First-principles data

r2SCAN + T-matrix and Boltzmann transport run on C (space group Fd-3m, #227), substitutional arsenic (As_C), charge +1, no free-carrier scattering, 1e20 defects/cm³ (remark: this method missed its lab check on dopants that give free carriers) finished: lattice thermal conductivity at 300 K (free paths limited by boundaries to 20 nm) = 63.3 W/(m K), lattice thermal conductivity at 300 K (free paths limited by boundaries to 100 nm) = 171 W/(m K), lattice thermal conductivity at 300 K (free paths limited by boundaries to 1000 nm) = 326 W/(m K)
HSE06 (partly with r2SCAN force constants) + T-matrix and Boltzmann transport run on 4H-SiC (space group P63mc), In on C's site, 4H polytype, hexagonal (h) C site, charge +2, 3 unpaired electrons, no free-carrier scattering, averaged over directions (remark: the same calculation in r2SCAN missed its lab check on dopants that give free carriers; the defect's scattering is probably a little low; leaves out scattering by the defect's spin or reorientation; rough, as it's largely extrapolated to long waves; from a small supercell, whose images affect the defect strongly) finished: lattice thermal conductivity at 300 K (1e21 defects/cm³) = 42.3 W/(m K)